Simulation summary

When the gas-phase reaction Al(CH3CH(CH3)O)I2 → AlHI2 + CH3C(CH3)O is calculated with r²SCAN-D4//PBE0-D3(BJ) (remark: not checked against measurements), the reaction enthalpy at 298 K is 180.5 kJ mol⁻¹.
We ran r²SCAN+rVV10 on interstitial F at the coincidence interface of C54 TiSi2(001) with two sheets of graphene (one solute atom per 0.59 nm², matched at 1:4 surface cells, rotated by 0.1°, graphene strained by -2.8% and -3.4%, with a the shortest axis and c the longest) (remark: not checked against measurements; an idealized interface, with no sites tried inside the graphene) and found that its energy to move a solute from an interstitial site in bulk TiSi$_2$ to the TiSi$_2$ fracture surface (negative if bound) is -4.48 eV.
We ran r2SCAN on an O atom (bonded to 2 In, 1 Ga and 1 Zn; 3.47 Å from the defect) at an O vacancy holding two H (charge +2; as one H on metal and a hydroxyl; the missing O was bonded to 3 In and 1 Ga; nearest metals Ga at 1.9 Å, In at 2.3 Å, In at 2.4 Å, In at 2.6 Å and In at 3.5 Å) in amorphous InGaZnO4 of low density (5.53 g/cm³) (remark: not checked against measurements; a learned potential made the glass; includes a lasting rearrangement of the glass; without the cell's charged background, about 0.2 eV higher per unit of positive charge; with the core hole its sign may differ) and found that its ΔE$_B$(O 1s, initial state) with respect to the pristine-film O average is 0.22 eV and its O 1s binding energy shift without final-state effects, relative to the same atom in the absence of the defect is 0.23 eV.
We ran r2SCAN on a Zn atom (bonded to 4 O; 3.97 Å from the defect) at an O vacancy (charge 0; the missing O was bonded to 3 In and 1 Zn; nearest metals Zn at 1.5 Å, In at 2.0 Å, In at 2.4 Å, In at 2.7 Å and In at 3.4 Å) in a-InGaZnO (In:Ga:Zn = 3:1:2) (remark: such values missed their lab check; a learned potential made the glass; includes a lasting rearrangement of the glass) and found that its ⁶⁷Zn NMR quadrupolar coupling parameter C_Q is 24.6 MHz and its EFG asymmetry parameter η is 0.27.
When the gas-phase reaction Sn(CH2SiMe3)Cl3 → SnCl3 + CH2SiMe3 is calculated with r²SCAN-D4//PBE0-D3(BJ), the enthalpy of bond dissociation at 298 K is 264.0 kJ mol⁻¹.
When single Sr adatom on a free-standing pristine GaS monolayer is calculated with r²SCAN+rVV10 (remark: not checked against measurements; a trap on the path costs more to leave), the out-of-plane migration barrier through the layer from the landing site is 3.16 eV.
When the gas-phase ligand exchange Ga(CH3)3 + BCl3 → Ga(CH3)2Cl + BCl2CH3 is calculated with transition-state theory with Eckart tunneling on ωB97M-V//ωB97X-D3(BJ) (remark: not checked against measurements), the log10 k at 100 °C (high-pressure limit, k in cm³ molecule⁻¹ s⁻¹) is -18.1, the log10 k at 200 °C (high-pressure limit, k in cm³ molecule⁻¹ s⁻¹) is -17.3, the log10 k at 300 °C (high-pressure limit, k in cm³ molecule⁻¹ s⁻¹) is -16.8 and the log10 k at 400 °C (high-pressure limit, k in cm³ molecule⁻¹ s⁻¹) is -16.4.
We ran DD-PBE0 on r²SCAN geometries on an Ge atom inserted into amorphous SiO$_2$ (charge +2, Fermi level at mid-gap, mean over cells' lowest sites) (remark: not checked against measurements; a learned potential made the glass) and found that its solution energy referenced to the isolated Ge atom is -0.94 eV.